Relaxed structures from a DFT study of Ir on Al's site at the 1/2⟨110⟩ edge dislocation in Al (Fm-3m)

They can include metastable forms and reference structures, such as a clean host or a free molecule. Learned potentials proposed many of the starting structures, and made any amorphous part.

The defect in the dipole's cell (Al743Ir), relaxed in PBEsol with the first 506 atoms held:
744
Lattice="44.2214 0 0 0.0733 27.8419 2.4589 0 0 9.8355" pbc="T T T"
Al 5.705 1.381 0.748
Al 17.616 1.38 0.744
Al 8.663 1.494 0.717
Al 11.652 1.538 0.703
Al 14.649 1.497 0.713
Al 35.269 0.74 0.849
Al 38.201 0.826 0.834
Al 41.128 0.952 0.814
Al 44.054 1.094 0.795
Al 2.763 1.239 0.775
Al 20.571 1.227 0.774
Al 29.549 7.71 0.784
Al 32.38 7.662 0.786
Al 35.214 7.672 0.785
Al 38.047 7.735 0.78
Al 26.724 7.805 0.781
Al 40.875 7.838 0.775
Al 23.913 7.932 0.781
Al 43.688 7.966 0.775
Al 2.254 8.104 0.787
Al 21.132 8.079 0.795
Al 18.395 8.247 0.841
Al 4.997 8.258 0.827
Al 7.69 8.405 0.917
Al 15.707 8.394 0.939
Al 10.361 8.413 1.019
Al 13.035 8.398 1.031
Al 7.086 3.719 1.524
Al 16.238 3.718 1.517
Al 10.112 3.793 1.476
Al 13.195 3.79 1.47
Al 33.798 3.027 1.644
Al 27.994 3.139 1.628
Al 30.898 3.052 1.641
Al 36.697 3.073 1.636
Al 39.597 3.172 1.621
Al 25.085 3.265 1.61
Al 42.499 3.298 1.605
Al 1.188 3.435 1.587
Al 22.164 3.411 1.589
Al 4.118 3.578 1.564
Al 19.221 3.568 1.561
Al 36.602 10.023 1.591
Al 39.405 10.11 1.591
Al 42.198 10.234 1.595
Al 0.751 10.38 1.605
Al 3.505 10.539 1.625
Al 19.889 10.521 1.634
Al 41.995 17.297 1.618
Al 0.529 17.454 1.637
Al 3.306 17.599 1.646
Al 6.101 17.719 1.649
Al 8.904 17.8 1.65
Al 11.71 17.828 1.65
Al 14.514 17.8 1.649
Al 6.241 10.697 1.658
Al 17.155 10.689 1.668
Al 8.977 10.79 1.696
Al 11.7 10.8 1.716
Al 14.421 10.78 1.704
Al 11.655 6.036 2.095
Al 8.524 6.027 2.199
Al 14.783 6.018 2.173
Al 5.454 5.922 2.335
Al 17.883 5.912 2.322
Al 32.364 5.342 2.441
Al 29.497 5.393 2.436
Al 35.23 5.352 2.439
Al 38.097 5.42 2.431
Al 26.625 5.492 2.425
Al 40.967 5.527 2.42
Al 23.745 5.62 2.411
Al 43.842 5.652 2.407
Al 2.512 5.784 2.388
Al 20.845 5.761 2.386
Al 37.968 12.394 2.403
Al 40.745 12.508 2.413
Al 43.51 12.657 2.426
Al 2.047 12.819 2.445
Al 40.5 19.578 2.42
Al 1.468 26.739 2.443
Al 4.394 26.88 2.424
Al 19.069 26.879 2.423
Al 7.321 27.003 2.404
Al 16.133 27.007 2.401
Al 4.802 12.976 2.467
Al 18.598 12.964 2.473
Al 7.563 13.094 2.491
Al 10.326 13.146 2.512
Al 13.083 13.143 2.515
Al 15.841 13.085 2.497
Al 43.249 19.729 2.456
Al 1.818 19.867 2.466
Al 4.633 19.992 2.464
Al 7.463 20.091 2.46
Al 10.297 20.148 2.455
Al 13.13 20.15 2.454
Al 15.961 20.096 2.456
Al 39.82 26.451 2.488
Al 42.76 26.595 2.463
Al 22.045 1.147 3.245
Al 1.297 1.166 3.244
Al 4.233 1.311 3.221
Al 19.095 1.305 3.219
Al 7.181 1.444 3.191
Al 16.135 1.446 3.186
Al 10.153 1.526 3.166
Al 13.155 1.528 3.164
Al 30.964 7.679 3.245
Al 33.797 7.66 3.245
Al 36.631 7.697 3.241
Al 28.135 7.753 3.241
Al 39.463 7.782 3.236
Al 25.316 7.866 3.239
Al 42.284 7.9 3.233
Al 0.865 8.034 3.237
Al 22.517 8.003 3.244
Al 39.321 14.789 3.223
Al 42.077 14.936 3.246
Al 36.736 0.776 3.302
Al 39.665 0.886 3.283
Al 42.591 1.023 3.263
Al 3.632 8.179 3.261
Al 19.757 8.16 3.271
Al 6.349 8.34 3.325
Al 17.047 8.333 3.343
Al 0.611 15.098 3.266
Al 3.373 15.255 3.282
Al 6.145 15.385 3.292
Al 17.263 15.379 3.293
Al 8.927 15.467 3.3
Al 11.709 15.494 3.305
Al 14.488 15.464 3.302
Al 41.551 21.98 3.324
Al 0.233 22.114 3.297
Al 3.112 22.243 3.283
Al 5.983 22.359 3.272
Al 8.851 22.444 3.263
Al 14.583 22.448 3.261
Al 17.453 22.364 3.269
Al 11.717 22.477 3.258
Al 9.027 8.428 3.433
Al 11.697 8.394 3.499
Al 14.37 8.41 3.452
Al 11.652 3.796 3.923
Al 2.65 3.506 4.036
Al 20.697 3.488 4.035
Al 17.735 3.647 4
Al 5.596 3.651 4.005
Al 8.59 3.769 3.958
Al 14.726 3.768 3.95
Al 35.199 9.999 4.049
Al 38.005 10.061 4.05
Al 32.348 3.03 4.102
Al 35.247 3.042 4.1
Al 29.447 3.089 4.094
Al 38.147 3.118 4.088
Al 26.541 3.199 4.078
Al 41.047 3.233 4.072
Al 23.627 3.337 4.059
Al 43.952 3.366 4.055
Al 40.803 10.168 4.051
Al 43.587 10.305 4.057
Al 21.261 10.434 4.079
Al 2.13 10.458 4.072
Al 4.874 10.62 4.099
Al 18.521 10.609 4.109
Al 15.787 10.747 4.146
Al 7.609 10.757 4.136
Al 40.625 17.216 4.063
Al 43.371 17.377 4.088
Al 1.915 17.529 4.102
Al 4.702 17.663 4.107
Al 7.502 17.765 4.108
Al 10.307 17.821 4.109
Al 13.113 17.821 4.108
Al 15.914 17.766 4.107
Al 39.931 24.183 4.148
Al 42.873 24.327 4.119
Al 1.567 24.467 4.101
Al 4.472 24.598 4.084
Al 7.372 24.71 4.068
Al 16.072 24.715 4.065
Al 10.271 24.779 4.057
Al 13.17 24.782 4.056
Al 10.341 10.801 4.169
Al 13.059 10.794 4.173
Al 10.096 6.039 4.586
Al 13.213 6.032 4.57
Al 6.968 5.985 4.738
Al 16.353 5.978 4.715
Al 19.376 5.836 4.822
Al 3.973 5.853 4.828
Al 11.724 27.094 4.846
Al 33.797 5.339 4.899
Al 28.062 5.438 4.89
Al 30.931 5.361 4.898
Al 36.663 5.38 4.894
Al 39.532 5.47 4.885
Al 25.187 5.554 4.878
Al 42.403 5.588 4.873
Al 1.063 5.718 4.858
Al 22.299 5.689 4.859
Al 39.358 12.445 4.867
Al 42.129 12.58 4.878
Al 0.669 12.738 4.894
Al 3.424 12.899 4.914
Al 6.181 13.042 4.938
Al 17.221 13.032 4.944
Al 41.868 19.656 4.902
Al 0.419 19.799 4.922
Al 3.223 19.931 4.925
Al 6.047 20.046 4.921
Al 8.88 20.126 4.916
Al 14.546 20.129 4.914
Al 11.713 20.156 4.913
Al 41.292 26.522 4.933
Al 44.226 26.667 4.911
Al 2.931 26.811 4.892
Al 5.857 26.946 4.872
Al 17.601 26.947 4.871
Al 8.787 27.05 4.854
Al 14.664 27.054 4.852
Al 8.945 13.128 4.961
Al 14.462 13.121 4.967
Al 11.705 13.151 4.976
Al 38.345 26.386 4.963
Al 8.663 1.494 5.635
Al 11.652 1.538 5.621
Al 14.649 1.497 5.631
Al 41.128 0.952 5.732
Al 44.054 1.094 5.713
Al 2.763 1.239 5.692
Al 20.571 1.227 5.692
Al 5.705 1.381 5.666
Al 17.616 1.38 5.662
Al 29.549 7.71 5.702
Al 32.38 7.662 5.704
Al 35.214 7.672 5.702
Al 38.047 7.735 5.698
Al 26.724 7.805 5.698
Al 40.875 7.838 5.693
Al 23.913 7.932 5.698
Al 43.688 7.966 5.693
Al 2.254 8.104 5.704
Al 21.132 8.079 5.712
Al 4.997 8.258 5.745
Al 40.7 14.858 5.694
Al 43.454 15.017 5.716
Al 1.99 15.178 5.734
Al 4.758 15.325 5.746
Al 1.674 22.179 5.749
Al 4.548 22.304 5.736
Al 7.418 22.407 5.726
Al 16.018 22.412 5.723
Al 10.284 22.468 5.719
Al 13.15 22.47 5.718
Al 35.269 0.74 5.767
Al 38.201 0.826 5.752
Al 18.395 8.247 5.759
Al 7.69 8.405 5.835
Al 7.536 15.433 5.756
Al 15.876 15.428 5.757
Al 10.318 15.488 5.762
Al 13.099 15.486 5.763
Al 40.076 21.911 5.812
Al 43.008 22.048 5.767
Al 10.361 8.413 5.937
Al 13.035 8.397 5.948
Al 15.707 8.394 5.856
Al 7.086 3.719 6.442
Al 16.238 3.718 6.435
Al 10.112 3.792 6.393
Al 13.195 3.789 6.388
Al 27.994 3.139 6.546
Al 39.597 3.172 6.539
Al 25.085 3.265 6.528
Al 42.499 3.298 6.522
Al 1.188 3.435 6.505
Al 22.164 3.411 6.507
Al 4.118 3.578 6.481
Al 19.221 3.568 6.479
Al 36.602 10.023 6.508
Al 39.405 10.11 6.509
Al 42.198 10.234 6.512
Al 0.751 10.38 6.522
Al 3.505 10.539 6.543
Al 41.995 17.297 6.536
Al 5.922 24.658 6.534
Al 17.525 24.662 6.532
Al 8.822 24.752 6.52
Al 11.72 24.79 6.514
Al 14.621 24.756 6.518
Al 33.798 3.027 6.561
Al 30.898 3.052 6.558
Al 36.697 3.073 6.554
Al 19.889 10.521 6.552
Al 6.241 10.697 6.576
Al 17.155 10.689 6.586
Al 8.977 10.79 6.614
Al 11.7 10.8 6.634
Al 14.421 10.78 6.622
Al 0.529 17.454 6.555
Al 3.306 17.599 6.564
Al 6.101 17.719 6.567
Al 8.904 17.8 6.567
Al 11.71 17.828 6.567
Al 14.514 17.8 6.566
Al 41.407 24.255 6.591
Al 0.112 24.398 6.568
Al 3.02 24.534 6.551
Al 11.655 6.036 7.013
Al 8.525 6.027 7.116
Al 14.782 6.018 7.09
Al 17.883 5.912 7.24
Al 38.097 5.42 7.349
Al 26.625 5.492 7.343
Al 40.967 5.527 7.338
Al 23.745 5.62 7.328
Al 43.842 5.652 7.325
Al 2.512 5.784 7.306
Al 20.845 5.761 7.304
Al 5.454 5.922 7.253
Al 37.968 12.394 7.321
Al 40.745 12.508 7.331
Al 43.51 12.657 7.344
Al 40.499 19.578 7.338
Al 4.394 26.88 7.342
Al 19.069 26.879 7.341
Al 7.321 27.003 7.321
Al 16.133 27.007 7.319
Al 10.255 27.081 7.307
Al 13.195 27.084 7.307
Al 32.364 5.342 7.358
Al 29.497 5.393 7.354
Al 35.23 5.352 7.356
Al 2.047 12.819 7.362
Al 4.802 12.976 7.385
Al 18.598 12.964 7.391
Al 7.563 13.094 7.408
Al 10.326 13.146 7.43
Al 13.083 13.143 7.433
Al 15.841 13.085 7.415
Al 43.249 19.729 7.374
Al 1.818 19.867 7.383
Al 4.633 19.992 7.382
Al 7.463 20.091 7.377
Al 10.297 20.148 7.373
Al 13.13 20.15 7.372
Al 15.961 20.096 7.374
Al 39.82 26.451 7.406
Al 42.76 26.595 7.38
Al 1.468 26.739 7.361
Al 4.233 1.311 8.139
Al 19.095 1.305 8.136
Al 7.181 1.444 8.108
Al 16.135 1.446 8.104
Al 10.153 1.526 8.083
Al 13.154 1.528 8.081
Al 39.321 14.789 8.141
Al 36.736 0.776 8.219
Al 39.665 0.886 8.2
Al 42.591 1.023 8.18
Al 22.045 1.147 8.163
Al 1.297 1.166 8.161
Al 30.964 7.68 8.162
Al 33.797 7.66 8.162
Al 36.631 7.697 8.159
Al 28.135 7.753 8.158
Al 39.463 7.782 8.153
Al 25.316 7.866 8.156
Al 42.284 7.9 8.15
Al 0.865 8.034 8.155
Al 22.518 8.003 8.161
Al 3.632 8.179 8.178
Al 19.757 8.159 8.188
Al 6.349 8.34 8.242
Al 42.077 14.936 8.164
Al 0.611 15.098 8.184
Al 3.373 15.255 8.199
Al 6.145 15.385 8.21
Al 17.263 15.379 8.211
Al 8.927 15.467 8.218
Al 11.709 15.494 8.223
Al 14.488 15.464 8.22
Al 41.551 21.98 8.242
Al 0.233 22.114 8.215
Al 3.112 22.243 8.201
Al 5.983 22.359 8.19
Al 8.851 22.444 8.18
Al 14.583 22.448 8.178
Al 17.453 22.364 8.187
Al 11.717 22.477 8.176
Al 17.047 8.334 8.26
Al 9.026 8.428 8.35
Al 11.697 8.394 8.416
Al 14.37 8.41 8.369
Al 11.652 3.796 8.841
Al 17.735 3.647 8.917
Al 5.597 3.651 8.922
Al 8.59 3.769 8.875
Al 14.726 3.768 8.867
Al 32.348 3.03 9.02
Al 35.247 3.042 9.017
Al 29.447 3.089 9.011
Al 38.147 3.118 9.005
Al 26.541 3.199 8.996
Al 41.047 3.233 8.989
Al 23.627 3.337 8.976
Al 43.952 3.366 8.972
Al 2.649 3.506 8.953
Al 20.697 3.488 8.953
Al 35.199 9.999 8.967
Al 38.005 10.061 8.967
Al 40.803 10.168 8.969
Al 43.587 10.305 8.975
Al 21.261 10.434 8.996
Al 2.13 10.458 8.99
Al 4.874 10.62 9.017
Al 18.522 10.609 9.026
Al 40.625 17.216 8.98
Al 43.371 17.377 9.005
Al 1.915 17.529 9.019
Al 4.702 17.663 9.024
Al 7.502 17.765 9.025
Al 10.307 17.821 9.026
Al 13.113 17.821 9.025
Al 15.914 17.766 9.024
Al 42.874 24.327 9.037
Al 1.567 24.467 9.018
Al 4.472 24.598 9.001
Al 7.372 24.71 8.985
Al 16.072 24.715 8.983
Al 10.271 24.779 8.975
Al 13.17 24.782 8.974
Al 15.787 10.747 9.063
Al 7.609 10.757 9.053
Al 10.341 10.801 9.086
Al 13.059 10.794 9.09
Al 39.931 24.182 9.066
Al 10.095 6.039 9.503
Al 13.213 6.032 9.488
Al 16.352 5.978 9.631
Al 19.376 5.836 9.739
Al 3.973 5.853 9.745
Al 6.968 5.985 9.654
Al 33.797 5.339 9.816
Al 28.062 5.438 9.807
Al 30.931 5.361 9.815
Al 36.663 5.38 9.811
Al 39.532 5.47 9.802
Al 25.187 5.554 9.795
Al 42.403 5.588 9.79
Al 1.063 5.718 9.775
Al 22.299 5.689 9.777
Al 39.358 12.445 9.784
Al 42.129 12.58 9.795
Al 0.669 12.738 9.811
Al 3.424 12.899 9.832
Al 41.868 19.656 9.819
Al 0.419 19.799 9.839
Al 3.223 19.932 9.842
Al 6.047 20.046 9.838
Al 8.88 20.126 9.833
Al 14.546 20.129 9.831
Al 11.713 20.156 9.83
Al 44.226 26.667 9.828
Al 2.931 26.811 9.81
Al 5.857 26.946 9.79
Al 17.601 26.948 9.788
Al 8.787 27.05 9.771
Al 11.724 27.094 9.764
Al 14.664 27.054 9.77
Al 6.181 13.042 9.855
Al 17.221 13.032 9.861
Al 8.945 13.128 9.878
Al 14.462 13.122 9.884
Al 11.705 13.151 9.893
Al 38.345 26.386 9.88
Al 41.292 26.522 9.85
Al 40.7 14.858 10.611
Al 43.454 15.017 10.633
Al 7.418 22.407 10.643
Al 16.018 22.412 10.64
Al 10.284 22.468 10.636
Al 13.15 22.47 10.635
Al 1.99 15.178 10.651
Al 4.758 15.325 10.664
Al 7.536 15.433 10.673
Al 15.876 15.428 10.674
Al 10.318 15.488 10.68
Al 13.099 15.486 10.681
Al 40.076 21.911 10.729
Al 43.008 22.048 10.684
Al 1.674 22.179 10.666
Al 4.548 22.304 10.654
Al 17.525 24.662 11.449
Al 8.822 24.751 11.437
Al 11.72 24.79 11.431
Al 14.621 24.756 11.435
Al 41.407 24.255 11.508
Al 0.112 24.398 11.485
Al 3.02 24.534 11.468
Al 5.922 24.658 11.452
Al 10.255 27.081 12.225
Al 13.195 27.084 12.224
Al 29.391 0.788 0.841
Al 26.461 0.91 0.816
Al 23.523 1.064 0.795
Al 32.325 0.722 0.853
Al 31.09 17.027 1.547
Al 33.79 17.02 1.533
Al 28.345 17.16 1.533
Al 30.993 10.008 1.591
Al 33.796 9.989 1.59
Al 28.194 10.082 1.59
Al 25.406 10.201 1.597
Al 22.637 10.352 1.609
Al 36.514 17.036 1.551
Al 39.253 17.139 1.588
Al 25.576 17.236 1.612
Al 22.855 17.444 1.63
Al 20.097 17.601 1.64
Al 17.312 17.72 1.646
Al 32.41 19.438 2.189
Al 35.104 19.395 2.241
Al 29.736 19.484 2.165
Al 37.789 19.426 2.345
Al 32.403 12.331 2.394
Al 35.186 12.335 2.396
Al 29.625 12.377 2.397
Al 26.856 12.482 2.406
Al 24.095 12.63 2.425
Al 21.346 12.8 2.447
Al 27.094 19.476 2.354
Al 24.396 19.703 2.427
Al 22.016 26.722 2.443
Al 21.603 19.87 2.459
Al 18.79 19.997 2.458
Al 30.877 26.292 2.53
Al 33.901 26.294 2.547
Al 36.872 26.337 2.52
Al 27.923 26.399 2.497
Al 24.976 26.549 2.457
Al 31.037 14.69 3.191
Al 33.797 14.665 3.184
Al 36.557 14.697 3.2
Al 28.279 14.766 3.209
Al 25.523 14.903 3.24
Al 30.857 0.744 3.308
Al 33.798 0.721 3.311
Al 27.928 0.84 3.29
Al 24.993 0.988 3.265
Al 22.776 15.079 3.261
Al 20.026 15.246 3.279
Al 26.204 21.916 3.309
Al 23.243 22.094 3.282
Al 20.333 22.246 3.28
Al 38.579 21.845 3.401
Al 29.228 21.802 3.497
Al 32.41 21.783 3.65
Al 35.473 21.776 3.552
Al 29.591 10.041 4.049
Al 32.394 9.992 4.048
Al 32.433 17.02 3.992
Al 35.148 17.018 3.999
Al 29.705 17.085 3.963
Al 37.887 17.074 4.028
Al 26.973 17.183 4.016
Al 26.799 10.139 4.052
Al 24.019 10.273 4.061
Al 24.234 17.36 4.084
Al 21.483 17.525 4.097
Al 18.705 17.663 4.101
Al 24.846 24.29 4.106
Al 21.898 24.456 4.097
Al 18.981 24.6 4.081
Al 30.829 24.014 4.207
Al 27.808 24.126 4.157
Al 36.948 24.059 4.19
Al 33.914 24.026 4.254
Al 31.096 19.417 4.654
Al 33.775 19.412 4.671
Al 28.431 19.447 4.796
Al 36.452 19.387 4.751
Al 39.138 19.496 4.848
Al 31.014 12.343 4.856
Al 33.793 12.325 4.854
Al 28.239 12.425 4.863
Al 36.576 12.359 4.86
Al 25.474 12.546 4.877
Al 22.722 12.717 4.894
Al 19.974 12.887 4.92
Al 25.742 19.632 4.894
Al 22.99 19.794 4.913
Al 20.192 19.934 4.918
Al 17.377 20.051 4.917
Al 26.444 26.479 4.935
Al 23.493 26.642 4.905
Al 20.543 26.802 4.89
Al 29.399 26.332 4.98
Al 32.377 26.273 5
Al 35.385 26.3 4.998
Al 32.418 14.67 5.638
Al 35.175 14.679 5.65
Al 26.461 0.912 5.736
Al 23.52 1.067 5.715
Al 29.659 14.715 5.655
Al 37.939 14.737 5.67
Al 26.895 14.821 5.685
Al 24.153 15.004 5.709
Al 21.405 15.173 5.731
Al 18.646 15.318 5.745
Al 24.666 22.04 5.745
Al 21.772 22.18 5.741
Al 18.89 22.308 5.734
Al 32.33 0.723 5.77
Al 29.393 0.789 5.761
Al 37.043 21.799 5.928
Al 27.66 21.859 5.873
Al 30.741 21.737 6.059
Al 33.902 21.765 6.087
Al 28.332 17.077 6.433
Al 30.992 10.013 6.509
Al 33.797 9.989 6.508
Al 28.194 10.085 6.509
Al 25.408 10.206 6.515
Al 22.637 10.353 6.527
Al 31.055 17.017 6.46
Al 33.771 17.023 6.455
Al 36.51 17.036 6.47
Al 39.252 17.138 6.506
Al 25.627 17.289 6.534
Al 20.435 24.534 6.549
Al 22.881 17.456 6.558
Al 20.101 17.598 6.558
Al 17.314 17.72 6.565
Al 38.449 24.116 6.627
Al 26.311 24.221 6.586
Al 23.358 24.391 6.559
Al 32.334 23.996 6.698
Al 35.439 24.022 6.681
Al 29.307 24.051 6.652
Al 32.403 19.424 7.124
Al 29.743 19.327 7.216
Al 35.1 19.392 7.16
Al 32.402 12.331 7.314
Al 35.184 12.338 7.315
Al 29.623 12.383 7.319
Al 26.859 12.487 7.331
Al 24.097 12.636 7.343
Al 37.787 19.426 7.262
Al 21.348 12.804 7.365
Al 27.134 19.574 7.374
Al 24.403 19.734 7.372
Al 21.605 19.867 7.374
Al 18.791 19.996 7.378
Al 36.868 26.334 7.439
Al 27.922 26.392 7.423
Al 24.963 26.563 7.384
Al 22.013 26.727 7.358
Al 30.882 26.294 7.454
Al 33.878 26.269 7.453
Al 31.04 14.684 8.108
Al 33.792 14.677 8.102
Al 36.556 14.698 8.118
Al 28.28 14.811 8.139
Al 30.855 0.744 8.224
Al 33.796 0.722 8.229
Al 27.929 0.846 8.206
Al 24.997 0.982 8.183
Al 25.524 14.909 8.154
Al 22.782 15.09 8.178
Al 20.026 15.247 8.197
Al 26.087 21.982 8.225
Al 23.208 22.116 8.206
Al 20.331 22.244 8.198
Al 38.58 21.845 8.316
Al 29.173 21.67 8.439
Al 32.345 21.772 8.539
Al 35.483 21.774 8.469
Al 35.138 17.021 8.912
Al 29.695 17.099 8.941
Al 32.4 17.05 8.917
Al 37.882 17.074 8.946
Al 29.59 10.041 8.969
Al 32.393 9.995 8.966
Al 26.801 10.139 8.972
Al 24.021 10.277 8.978
Al 26.984 17.226 8.962
Al 24.259 17.377 9.004
Al 21.489 17.528 9.009
Al 18.71 17.663 9.02
Al 24.826 24.312 9.043
Al 21.898 24.462 9.016
Al 18.98 24.6 8.999
Al 30.799 23.997 9.136
Al 33.905 24.015 9.147
Al 27.82 24.051 9.074
Al 36.955 24.06 9.111
Al 33.754 19.422 9.584
Al 31.023 19.479 9.615
Ir 28.418 19.322 9.692
Al 36.441 19.386 9.669
Al 31.011 12.347 9.775
Al 33.794 12.325 9.77
Al 36.577 12.358 9.775
Al 28.24 12.451 9.781
Al 25.479 12.556 9.795
Al 22.72 12.712 9.809
Al 19.973 12.885 9.836
Al 39.134 19.498 9.765
Al 25.814 19.648 9.795
Al 23.004 19.799 9.827
Al 20.201 19.935 9.835
Al 17.377 20.05 9.834
Al 23.486 26.647 9.834
Al 20.54 26.804 9.81
Al 29.392 26.319 9.893
Al 32.376 26.273 9.91
Al 35.38 26.299 9.905
Al 26.457 26.464 9.853
Al 32.418 14.673 10.559
Al 35.173 14.678 10.566
Al 37.938 14.736 10.588
Al 29.657 14.756 10.574
Al 26.904 14.873 10.598
Al 24.147 14.985 10.622
Al 21.404 15.166 10.646
Al 18.647 15.319 10.663
Al 27.725 21.726 10.738
Al 24.712 22.021 10.678
Al 21.779 22.179 10.664
Al 18.894 22.308 10.65
Al 37.041 21.796 10.85
Al 30.942 21.846 11.015
Al 33.938 21.781 10.976
Al 38.45 24.115 11.547
Al 26.341 24.187 11.498
Al 23.368 24.375 11.487
Al 20.438 24.532 11.465
Al 29.292 24.03 11.552
Al 35.442 24.033 11.593
Al 32.417 24.059 11.627
